| Crystal | Case | Method | Remark | Core-level Hf 4f binding-energy shift (relative to the same atom without the defect) [eV] |
|---|---|---|---|---|
| orthorhombic-phase (100) Hf0.5Zr0.5O2 on top of a-SiO2 | Hf atom (bonded to 1 H at 1.90 Å and 7 O at 2.02 to 2.54 Å; bonded to the added H; 0.8 Å into the orthorhombic Hf0.5Zr0.5O2 from the interface) at an O vacancy with added 2 H (charge 0; 0.9 Å into the orthorhombic Hf0.5Zr0.5O2 from the interface) in a stack | r2SCAN ΔSCF on HSE06 geometries | atoms' shifts narrowly missed their lab check; one small model of the interface; the alloy is an ordered stand-in; the frozen core made Hf's shifts 21% too large in test molecules | 0.05 |